DFT results

CaRuAsF (space group P4/nmm) by r2SCAN -> interband contribution to ε2 at 3 eV 8.5, interband contribution to ε2 at 5 eV 4.2
K3Na4Hg4 (space group Immm) by r2SCAN -> bare plasma frequency ωpl 2.39 eV, root mean square (RMS) electron velocity on the Fermi surface 4.58 ×10⁵ m/s, interconnect figure of merit ρλ 42.6 ×10⁻¹⁶ Ω m², min. plasma freq. 1.69 eV, largest intraband plasma frequency 2.70 eV, product of bulk resistivity and mean free path (ρ0λ) along the optimal axis 34.4 ×10⁻¹⁶ Ω m²
Mg8CuGa2 (space group C2/m) by r2SCAN -> Ga quadrupolar coupling constant CQ (absolute value) 10.2 MHz, highest NQR transition frequency for Ga 5.71 MHz
Ni5Rh2Pt5 (space group C2/m) by r2SCAN -> saturation magnetisation μ_0M_s 0.62 T, degree of spin polarisation at the Fermi energy -49 %
Sr4AgGa3 (space group Pmm2) by r2SCAN -> second-order elastic constant C11 62.3 GPa, second-order elastic constant C12 22.1 GPa, second-order elastic constant C13 19.3 GPa, second-order elastic constant C22 42.6 GPa, second-order elastic constant C23 28.2 GPa, second-order elastic constant C33 39.0 GPa
C6H10N2Na2O10S2Zn (space group P2_1/c) by r²SCAN+rVV10 -> mean net atomic charge of S from Bader analysis 3.35 e
Ba3Ge2P4 (space group C2/c) by r²SCAN+rVV10 -> ΔHf -0.8 eV per atom
PuRhBi (space group Pnma) by r2SCAN -> Pu 6d orbital occupancy per atom 2.3, Pu 5f orbital occupancy per atom 5.4, normalized first moment of the occupied Pu 5f projected density of states about EF -1.10 eV, Rh 4d orbital occupancy per atom 8.4, normalized first moment of the occupied Rh 4d projected density of states about EF -2.29 eV, Bi 6s orbital occupancy per atom 1.5